Calculated properties

[LAK on r²SCAN geometries] amorphous-phase InGaZnO4, Ga atom (bonded to 5 O; 3.35 Å from the defect) at an O vacancy holding one H (charge +1; as H on metal; the missing O was bonded to 1 In, 1 Ga and 1 Zn; nearest metals Zn at 2.0 Å, Ga at 2.0 Å, In at 2.5 Å, Ga at 2.7 Å and Ga at 3.1 Å) (remark: such values missed their lab check; a learned potential made the glass; the sign means little, as η is near 1): C_Q (e²qQ/h) of ⁷¹Ga = -9.8 MHz